First-principles data

At the r2SCAN+rVV10 level, BaP2 in No. 12 shows an electron mass (at 12° from c) of 0.33 m_e, an electron mass (along b) of 0.80 m_e and an electron mass (at 12° from the normal to the bc plane) of 1.8 m_e.

According to r2SCAN meta-GGA, SrFeSn3 in No. 107 (remark: metallic, and in good metals electrons carry most of the heat) has a bulk over shear modulus of 2.64, a longitudinal sound speed of 3.41 km/s, a transverse sound speed of 1.71 km/s, a mean sound speed of 1.92 km/s, a Debye temperature of 193 K and a minimum lattice thermal conductivity of 0.43 W/(m K).

According to r2SCAN+rVV10, K3PoF in No. 221 has a bulk over shear modulus of 1.45, a longitudinal sound speed of 3.38 km/s, a transverse sound speed of 2.02 km/s, a mean sound speed of 2.24 km/s, a Debye temperature of 216 K and a minimum lattice thermal conductivity of 0.43 W/(m K).

According to r2SCAN meta-GGA, AgCrTeO6 in No. 9 has a mean spins with what they induce (Ag) of 0.70 μB and a mean spins with what they induce (Cr) of 1.88 μB.

According to r2SCAN meta-GGA, LiGd4CuO8 in No. 65 has a mean Bader charge (Li) of 0.90 e, a mean Bader charge (Gd) of 2.13 e, a mean Bader charge (Cu) of 1.17 e and a mean Bader charge (O) of -1.33 e.

According to r2SCAN meta-GGA, Ta2WCo9 in No. 123 has a nearest neighbours (Co–Co) of 2.51 Å, a nearest neighbours (W–Co) of 2.51 Å and a nearest neighbours (Ta–Co) of 2.55 Å.

According to r2SCAN+rVV10, La2CuTe4 in P21 has a states at Fermi level with spin-orbit coupling of 0.07 per eV per atom.

At the r2SCAN meta-GGA level, La5IrSn2 in No. 55 shows a plasma frequency of 1.76 eV, a rms Fermi velocity of 2.06 ×10⁵ m/s, a resistivity times mean free path of 35.8 ×10⁻¹⁶ Ω m², a lowest plasma frequency of 1.41 eV, a highest plasma frequency of 2.07 eV and a resistivity times mean free path along best axis of 27.4 ×10⁻¹⁶ Ω m².